DFT results

- zinc-blende GaSb (F-43m): GGA-PBEsol volume 28.6 Å³ per atom
- ordered Sn₀.₅Ge₀.₂₅Si₀.₂₅ (Pmm2, #25), +3% (001) biaxial strain: LDA (remark: doubtful) density of states within about 0.2 eV of the Fermi energy 0.088 states/eV per atom
- GeSiN₂O (Cc, #9): GGA-PBE calculated smallest direct gap 4.086 eV
- intermetallic NbMoAl₆ (P4/mmm, #123), external pressure of 16 GPa: optB86b-vdW volume 14.0 Å³ per atom
- seifertite (SiO₂) (Pbcn, #60): PBE+D3 orientationally averaged effective hole mass (harmonic average) 1.077 mₑ
- Li2TaNbO6 (R3): GGA-PBE calculated smallest direct gap 3.468 eV
- In3P2Sb (Imm2): LDA calculated band gap 0.00 eV
- MgSiO₃ (Cm, #8): rigid-ion Morse (force field) lowest zone-centre optic mode frequency (negative when imaginary) -155.5 cm-1
- gallium telluride (GaTe), two-dimensional crystal: LDA ionization potential (IP) 5.52 eV
- Na₂Nb₂O₃Se₃ (R3, #146): SevenNet-l3i5 (machine-learned potential) heat of formation -1.44 eV/atom
- intermetallic Ir₅Sn₇ (I4mm, #107), -3% (001) biaxial strain: GGA-PBE ε_⊥ (normal to the (001) plane) 2.390 %
- CuGeO2 (P4/nmm): r²SCAN density of states within about 0.2 eV of the Fermi energy 0.257 states/eV per atom